Simulation summary

Zr8Co2Pd in C2/m was studied in r2SCAN meta-GGA, where its states at the Fermi level per eV per atom of its element (Zr 4d) equals 0.81, its states at the Fermi level per eV per atom of its element (Co 3d) equals 0.40 and its states at the Fermi level per eV per atom of its element (Pd 4d) equals 0.40.

Within r2SCAN meta-GGA, intermetallic HoNiAl4 in Cmcm, No. 63 is found to have a states at the Fermi level per eV per atom of its element (Ho 5d) of 0.51, a states at the Fermi level per eV per atom of its element (Ni 3d) of 0.27 and a states at the Fermi level per eV per atom of its element (Al 3p) of 0.21.

Nb5W2Mo5 in C2/m was studied in r2SCAN meta-GGA, where its states at the Fermi level per eV per atom of its element (Nb 4d) equals 0.46, its states at the Fermi level per eV per atom of its element (W 5d) equals 0.36 and its states at the Fermi level per eV per atom of its element (Mo 4d) equals 0.38.

intermetallic Pd6AgBi2 in C2/m, No. 12 was studied in r2SCAN meta-GGA, where its states at the Fermi level per eV per atom of its element (Pd 4d) equals 0.31, its states at the Fermi level per eV per atom of its element (Ag 4d) equals 0.047, its states at the Fermi level per eV per atom of its element (Bi 6s) equals 0.084 and its states at the Fermi level per eV per atom of its element (Bi 6p) equals 0.40.

Ti2InSb3 in P-4m2 was studied in r2SCAN meta-GGA, where its states at the Fermi level per eV per atom of its element (Ti 3d) equals 0.49, its states at the Fermi level per eV per atom of its element (In 5s) equals 0.027, its states at the Fermi level per eV per atom of its element (In 5p) equals 0.10, its states at the Fermi level per eV per atom of its element (Sb 5s) equals 0.011 and its states at the Fermi level per eV per atom of its element (Sb 5p) equals 0.12.

Within r2SCAN meta-GGA, V10Ge3Si3 in Fmm2, No. 42 is found to have a states at the Fermi level per eV per atom of its element (V 3d) of 0.56, a states at the Fermi level per eV per atom of its element (Ge 4s) of 0.006, a states at the Fermi level per eV per atom of its element (Ge 4p) of 0.047 and a states at the Fermi level per eV per atom of its element (Si 3p) of 0.049.

Within r2SCAN meta-GGA, Ti3MoC3 (titanium molybdenum carbide) in Cmcm, No. 63 is found to have a states at the Fermi level per eV per atom of its element (Ti 3d) of 0.36, a states at the Fermi level per eV per atom of its element (Mo 4d) of 0.58 and a states at the Fermi level per eV per atom of its element (C 2p) of 0.089.

Ti3RhSi3 (titanium rhodium silicide) in Cmcm, No. 63 was studied in r2SCAN meta-GGA, where its states at the Fermi level per eV per atom of its element (Ti 3d) equals 0.77, its states at the Fermi level per eV per atom of its element (Rh 4d) equals 0.44 and its states at the Fermi level per eV per atom of its element (Si 3p) equals 0.080.

Within r2SCAN meta-GGA, intermetallic TaW3 in Cmcm, No. 63 is found to have a states at the Fermi level per eV per atom of its element (Ta 5d) of 0.22 and a states at the Fermi level per eV per atom of its element (W 5d) of 0.25.

Sc3Au2 in P4/mbm was studied in r2SCAN meta-GGA, where its states at the Fermi level per eV per atom of its element (Sc 3d) equals 1.14 and its states at the Fermi level per eV per atom of its element (Au 5d) equals 0.060.

Within r2SCAN meta-GGA, Y2Cu3Al in Fmmm is found to have a states at the Fermi level per eV per atom of its element (Y 4d) of 0.97, a states at the Fermi level per eV per atom of its element (Cu 3d) of 0.12 and a states at the Fermi level per eV per atom of its element (Al 3p) of 0.89.

Within r2SCAN meta-GGA, EuAgAs in P63/mmc is found to have a states at the Fermi level per eV per atom of its element (Eu 5d) of 0.089, a states at the Fermi level per eV per atom of its element (Eu 4f) of 0.16, a states at the Fermi level per eV per atom of its element (Ag 4d) of 0.011, a states at the Fermi level per eV per atom of its element (As 4s) of 0.004 and a states at the Fermi level per eV per atom of its element (As 4p) of 0.035.